RuO4 adsorbed on Mo(110)-(2×1)-O with 0.5 ML O in threefold hollows, 0.89 intact molecules per nm²
functional: r2SCAN+rVV10
remark: partly dissociated, with a bond stretched by over 18%; at best metastable, as a reacted form is lower in r2SCAN+rVV10; a bond of the surface opens
shortest bond length between an O atom of the adsorbate and an Mo atom of the surface: 2.05 Å
largest change in Ru–O bond distance upon adsorption: 0.391 Å